SCAN gives Sc5PSe4 (I4/m) (remark: doubtful: it includes the strain energy of another functional's geometry) a ΔHf of -1.81 eV per atom.
GGA-PBEsol gives Ga4BP5 (I-4m2) a ΔHf of -0.28 eV per atom.